Cs2Pt (P63/mmc, hexagonal)
functional: r2SCAN with spin–orbit coupling
remark: The undoped crystal's own electrons and holes change the coefficient by 10 μV/K or more up to 10¹⁸ per cm³ at 900 K, and the second set's often at heavier doping and lower temperature too. Those values hang on the gap, and on giving electrons and holes the same relaxation time. HSE06 gives these bands a gap of 2.17 eV; The holes are so heavy that they may hop rather than move in bands, which the calculation assumes
undoped electrical conductivity over relaxation time along the a axis at 900 K: 0.0021 ×10¹⁸ per Ω m s
intrinsic c-axis conductivity normalised by the relaxation time τ at 900 K: 0.0070 ×10¹⁸ per Ω m s

LaP5 (P21/m, monoclinic)
functional: r2SCAN with spin–orbit coupling
remark: The undoped crystal's own electrons and holes change the coefficient by 10 μV/K or more up to 10¹⁸ per cm³ at 300 K, up to 10¹⁹ at 600 K and up to 10²⁰ at 900 K, and the second set's often at heavier doping and lower temperature too. Those values, of which some even have their sign reversed, hang on the gap, and on giving electrons and holes the same relaxation time. r2SCAN usually makes a gap too narrow. HSE06 gives these bands a gap of 0.61 eV
smallest principal value of intrinsic σ/τ at 300 K: 0.0036 ×10¹⁸ per Ω m s
smallest principal value of intrinsic σ/τ at 600 K: 0.19 ×10¹⁸ per Ω m s
smallest principal value of intrinsic σ/τ at 900 K: 0.83 ×10¹⁸ per Ω m s

AgIn3Sb2Te2 (P-4m2, tetragonal)
functional: HSE06 with spin–orbit coupling
undoped electrical conductivity over relaxation time along the a axis at 300 K: 0.0047 ×10¹⁸ per Ω m s
undoped electrical conductivity over relaxation time along the a axis at 600 K: 0.16 ×10¹⁸ per Ω m s
undoped electrical conductivity over relaxation time along the a axis at 900 K: 0.64 ×10¹⁸ per Ω m s
intrinsic c-axis conductivity normalised by the relaxation time τ at 300 K: 0.0044 ×10¹⁸ per Ω m s
intrinsic c-axis conductivity normalised by the relaxation time τ at 600 K: 0.15 ×10¹⁸ per Ω m s
intrinsic c-axis conductivity normalised by the relaxation time τ at 900 K: 0.59 ×10¹⁸ per Ω m s

HgCdSe2 (Pmn21, orthorhombic)
functional: r2SCAN with spin–orbit coupling
remark: The undoped crystal's own electrons and holes change the coefficient by 10 μV/K or more up to 10¹⁸ per cm³ at 300 K, up to 10¹⁹ at 600 K and up to 10²⁰ at 900 K, and the second set's often at heavier doping and lower temperature too. Those values, of which some even have their sign reversed, hang on the gap, and on giving electrons and holes the same relaxation time. r2SCAN usually makes a gap too narrow. HSE06 gives these bands a gap of 0.56 eV
intrinsic σ/τ at 300 K: 0.10 ×10¹⁸ per Ω m s
intrinsic σ/τ at 600 K: 0.66 ×10¹⁸ per Ω m s
intrinsic σ/τ at 900 K: 1.6 ×10¹⁸ per Ω m s

Ag2HgGeTe3Se (Cm, monoclinic)
functional: r2SCAN with spin–orbit coupling
remark: The undoped crystal's own electrons and holes change the coefficient by 10 μV/K or more up to 10¹⁸ per cm³ at 300 K, up to 10¹⁹ at 600 K and up to 10²⁰ at 900 K, and the second set's often at heavier doping and lower temperature too. Those values, of which some even have their sign reversed, hang on the gap, and on giving electrons and holes the same relaxation time. r2SCAN usually makes a gap too narrow. HSE06 gives these bands a gap of 0.38 eV
intrinsic σ/τ at 300 K: 0.17 ×10¹⁸ per Ω m s
intrinsic σ/τ at 600 K: 1.1 ×10¹⁸ per Ω m s
intrinsic σ/τ at 900 K: 3.0 ×10¹⁸ per Ω m s

Cd2OS (Cmc21, orthorhombic)
functional: r2SCAN with spin–orbit coupling
remark: The undoped crystal's own electrons and holes change the coefficient by 10 μV/K or more up to 10¹⁸ per cm³ at 600 K and up to 10¹⁹ at 900 K, and the second set's often at heavier doping and lower temperature too. Those values, of which some even have their sign reversed, hang on the gap, and on giving electrons and holes the same relaxation time. r2SCAN usually makes a gap too narrow. HSE06 gives these bands a gap of 1.06 eV
intrinsic σ/τ at 300 K: 0.00026 ×10¹⁸ per Ω m s
intrinsic σ/τ at 600 K: 0.071 ×10¹⁸ per Ω m s
intrinsic σ/τ at 900 K: 0.55 ×10¹⁸ per Ω m s

TaRuP (Pnma)
functional: r2SCAN with spin–orbit coupling
remark: The undoped crystal's own electrons and holes change the coefficient by 10 μV/K or more up to 10²¹ per cm³ at 300 K, up to 10²¹ at 600 K and up to 10²¹ at 900 K, and the second set's often at heavier doping and lower temperature too. Those values, of which some even have their sign reversed, hang on the overlap, and on giving electrons and holes the same relaxation time. r2SCAN can close a real gap. HSE06 gives these bands no gap
intrinsic σ/τ at 300 K: 77 ×10¹⁸ per Ω m s
intrinsic σ/τ at 600 K: 77 ×10¹⁸ per Ω m s
intrinsic σ/τ at 900 K: 79 ×10¹⁸ per Ω m s

Cu3VTe3Se (R3m)
functional: r2SCAN with spin–orbit coupling
remark: The undoped crystal's own electrons and holes change the coefficient by 10 μV/K or more up to 10¹⁸ per cm³ at 600 K and up to 10¹⁹ at 900 K, and the second set's often at heavier doping and lower temperature too. Those values hang on the gap, and on giving electrons and holes the same relaxation time. r2SCAN usually makes a gap too narrow. HSE06 gives these bands a gap of 1.03 eV
undoped electrical conductivity over relaxation time along the a axis at 600 K: 0.030 ×10¹⁸ per Ω m s
undoped electrical conductivity over relaxation time along the a axis at 900 K: 0.37 ×10¹⁸ per Ω m s
intrinsic c-axis conductivity normalised by the relaxation time τ at 600 K: 0.022 ×10¹⁸ per Ω m s
intrinsic c-axis conductivity normalised by the relaxation time τ at 900 K: 0.30 ×10¹⁸ per Ω m s